{"compound": "Heusler Rh₂CuSn", "method": "r²SCAN+rVV10", "formation enthalpy [eV atom⁻¹]": -0.39}
{"compound": "Pb₆HgSe₃Te₄", "space_group": "R3m", "method": "PBEsol", "formation enthalpy [eV atom⁻¹]": -0.19}
{"compound": "LaPtNiSn", "space_group": "R3m", "method": "r²SCAN", "formation enthalpy [eV atom⁻¹]": -0.74}
{"compound": "ordered BaHf₀.₅Zr₀.₅N₂", "space_group": "I4̄", "method": "r²SCAN", "formation enthalpy [eV atom⁻¹]": -1.48}